DFT results

Crystal  System  Method  Remark  Activation energy Ea (reference: reactants adsorbed separately) [eV]
the reaction CH3CH2C(O)CHCHCHCH* + O* → CH3CH2C(O)CHCHCCH* + OH* on Mo(110)  -  RPBE//rev-vdW-DF2  -  1.79
reaction hfac* + HI* → Hhfac* + I* on Ir(111)  Hhfac: hexafluoroacetylacetone (enol), hfac: hexafluoroacetylacetonate  optB88-vdW//rev-vdW-DF2  the same calculation in rev-vdW-DF2 missed its lab check; the top lies below the separated reactants or products  -0.04
reaction MoO(OH)* + H* → MoO* + H2O* on Mo/Si-terminated tetragonal MoSi2(110)  -  rev-vdW-DF2  this method missed its lab check; the saddle is only one stage's, and another may be higher; DFT didn't follow the whole path  1.91
conversion of surface-bound Sc(C5H5)2Cl and Al(CH3)2 into surface-bound Sc(C5H5)2 and Al(CH3)2Cl on the Al3Sc(111) slab with mixed Al/Sc termination  -  rev-vdW-DF2  this method missed its lab check; the saddle is only one stage's, and another may be higher; DFT didn't follow the whole path  0.49
reaction RuCp2* + O* → Ru(cyclo[CCHCHCHCH])(Cp)* + OH* on Ru(0001)  -  r²SCAN+rVV10//rev-vdW-DF2  the same calculation in rev-vdW-DF2 missed its lab check  0.93
HCOOH* + O* -> HCOO* + OH* on W (110)  -  r²SCAN+rVV10//rev-vdW-DF2  the same calculation in rev-vdW-DF2 missed its lab check  0.38
reaction of adsorbed cyclo[CH2CH2CHCHCH2CHCHCH] with adsorbed O to adsorbed cyclo[CH2CHCHCH2CHCHCHCH] and OH on Cu(111)  -  optB88-vdW//rev-vdW-DF2  the same calculation in rev-vdW-DF2 missed its lab check  0.57
CH2CH(C)O* + O* -> CHCH(C)O* + OH* on Rh (211)  -  RPBE//rev-vdW-DF2  -  1.82
TiF4* + AlI2* ⟶ AlFI2* + TiF3* step at the Al-terminated γ-TiAl (110) slab  -  r²SCAN+rVV10//rev-vdW-DF2  the same calculation in rev-vdW-DF2 missed its lab check; the slab's lower magnetic state isn't used  0.65
step in which adsorbed AlH(CH3)2F and adsorbed TaF4 react to give adsorbed Ta(CH3)F4 and adsorbed AlH(CH3)F on Al-terminated Al3Ta(110)  -  RPBE//rev-vdW-DF2  -  1.96
the reaction Ti(N(CH3)2)3Cp(NH)* + H* → Ti(N(CH3)2)2Cp(NH)* + HN(CH3)2* on N/Ti-terminated TiN(100)  -  rev-vdW-DF2  this method missed its lab check; a lower path, on which other bonds change too, may exist  0.52
the reaction Si3H8* + F* → SiH3SiH2SiH2* + HF* on Si-terminated PtSi(011) (axes b < a < c)  -  RPBE//rev-vdW-DF2  only an estimate, as no saddle converged  1.92
reaction Si2H6* + I* → SiH3SiH2* + HI* on Si-terminated ZrSi2(021) (axes c < a < b)  -  RPBE//rev-vdW-DF2  a pose with a barely broken bond is lower; the path may rise further; only an estimate, as no saddle converged  0.91
HCl* + O* → OH* + Cl* step on the Al/Ni-terminated (110) facet of NiAl  -  optB88-vdW//rev-vdW-DF2  the same calculation in rev-vdW-DF2 missed its lab check; a lower minimum lies just before the saddle; the top lies below the separated reactants or products  -0.05
reaction Co(EtCp)2* + H* → Co(EtCp)* + EtCpH* on Al/Co-terminated CoAl(110)  EtCpH: 1-ethylcyclopentadiene  RPBE//rev-vdW-DF2  DFT didn't follow the whole path  1.22
the reaction TaI5* + Si* → TaI4* + SiI* on Si-terminated TaSi2(10-12)  -  optB88-vdW//rev-vdW-DF2  the same calculation in rev-vdW-DF2 missed its lab check; a lower path, on which other bonds change too, may exist; the barrier may be far too high, as the path may not begin at the reactant's lowest pose  0.92
Al(C2H5)3Cl + RhCl2 → Al(C2H5)2Cl + Rh(C2H5)Cl2 reaction with all species adsorbed on Al/Rh-terminated RhAl(110)  -  rev-vdW-DF2  this method missed its lab check; the saddle is only one stage's, and another may be higher; DFT didn't follow the whole path  0.76
reaction Ti(CH3)Cl3* + SiH3* → Ti(CH3)Cl2* + SiH3Cl* on Si-terminated C49-TiSi2(021) (axes a < c < b)  -  optB88-vdW//rev-vdW-DF2  the same calculation in rev-vdW-DF2 missed its lab check; the barrier may be too low, as DFT didn't follow the whole path; DFT didn't follow the whole path  1.27
surface reaction Al(CH3)(ads) + H(ads) → Al(ads) + CH4(ads) on Al/Ir-terminated IrAl(110)  -  optB88-vdW//rev-vdW-DF2  the same calculation in rev-vdW-DF2 missed its lab check  2.03
CH2CHCH* + O* -> CHCHCH* + OH* on Ni (111)  -  r²SCAN+rVV10//rev-vdW-DF2  the same calculation in rev-vdW-DF2 missed its lab check  1.14
the reaction SiN(CH3)2* + H* → HN(CH3)2* + Si* on Si-terminated TiSi(210) (axes b < c < a)  -  optB88-vdW//rev-vdW-DF2  the same calculation in rev-vdW-DF2 missed its lab check; the saddle is only one stage's, and another may be higher; DFT didn't follow the whole path  1.22
the reaction Al(N(CH3)2)3* + CuCl* → Al(N(CH3)2)3Cl* + Cu* on Al-terminated θ-CuAl2(001)  -  optB88-vdW//rev-vdW-DF2  the same calculation in rev-vdW-DF2 missed its lab check; the surface itself rearranges  0.77